Computed values

| compound | space group | theory | atomic volume [Å³ per atom] |
|---|---|---|---|
| CsNiPdF5 | Imma | r2SCAN+U | 16.1 |